DFT results

- 4H-SiC (space group P63mc), Y on Si's site, 4H polytype, quasi-cubic (k) Si site, charge -1, no free-carrier scattering, 1e20 defects/cm³: HSE06 (partly with r2SCAN force constants) + T-matrix and Boltzmann transport (remark: the same calculation in r2SCAN missed its lab check on dopants that give free carriers; the defect's scattering is probably a little low; from a small supercell, whose images affect the defect strongly) ⟨τph-def⁻¹⟩ at 2 THz (IFC perturbation only) 0.54 ns⁻¹, ⟨τph-def⁻¹⟩ at 3 THz (IFC perturbation only) 3.6 ns⁻¹, ⟨τph-def⁻¹⟩ at 4 THz (IFC perturbation only) 21 ns⁻¹, ⟨τph-def⁻¹⟩ at 6 THz (IFC perturbation only) 350 ns⁻¹, ⟨τph-def⁻¹⟩ at 8 THz (IFC perturbation only) 120 ns⁻¹, ⟨τph-def⁻¹⟩ at 12 THz (IFC perturbation only) 54 ns⁻¹
- α-Al2O3 (space group R-3c, rhombohedral), Ge on the Al site, defects of charge -1 at 1 × 10²⁰ cm⁻³, no scattering by free electrons or holes: PBEsol (partly with r2SCAN force constants) + T-matrix and Boltzmann transport (remark: the same calculation in r2SCAN missed its lab check on dopants that give free carriers; the defect's scattering is probably a little low) ⟨τph-def⁻¹⟩ at 2 THz (IFC perturbation only) 0.65 ns⁻¹, ⟨τph-def⁻¹⟩ at 3 THz (IFC perturbation only) 3.6 ns⁻¹, ⟨τph-def⁻¹⟩ at 4 THz (IFC perturbation only) 15 ns⁻¹, ⟨τph-def⁻¹⟩ at 6 THz (IFC perturbation only) 140 ns⁻¹, ⟨τph-def⁻¹⟩ at 8 THz (IFC perturbation only) 140 ns⁻¹, ⟨τph-def⁻¹⟩ at 12 THz (IFC perturbation only) 180 ns⁻¹
- C (space group Fd-3m), S on C's site, neutral, 1e20 defects/cm³: r2SCAN + T-matrix and Boltzmann transport (remark: this method missed its lab check) ⟨τph-def⁻¹⟩ at 4 THz (IFC perturbation only) 2.0 ns⁻¹, ⟨τph-def⁻¹⟩ at 6 THz (IFC perturbation only) 17 ns⁻¹, ⟨τph-def⁻¹⟩ at 8 THz (IFC perturbation only) 170 ns⁻¹, ⟨τph-def⁻¹⟩ at 12 THz (IFC perturbation only) 250 ns⁻¹, ⟨τph-def⁻¹⟩ at 16 THz (IFC perturbation only) 160 ns⁻¹, ⟨τph-def⁻¹⟩ at 24 THz (IFC perturbation only) 110 ns⁻¹
- ZnInGaO4 (space group R3m), Li on Zn's site, ordered model, charge -1, no free-carrier scattering, 1e20 defects/cm³: HSE06 (partly with r2SCAN force constants) + T-matrix and Boltzmann transport (remark: the same calculation in r2SCAN missed its lab check on dopants that give free carriers; the defect's scattering is probably a little low; the real, disordered material conducts heat much less well) ⟨τph-def⁻¹⟩ at 0.5 THz (IFC perturbation only) 0.0018 ns⁻¹, ⟨τph-def⁻¹⟩ at 1 THz (IFC perturbation only) 0.036 ns⁻¹, ⟨τph-def⁻¹⟩ at 1.5 THz (IFC perturbation only) 0.23 ns⁻¹, ⟨τph-def⁻¹⟩ at 2 THz (IFC perturbation only) 1.1 ns⁻¹, ⟨τph-def⁻¹⟩ at 3 THz (IFC perturbation only) 24 ns⁻¹, ⟨τph-def⁻¹⟩ at 4 THz (IFC perturbation only) 51 ns⁻¹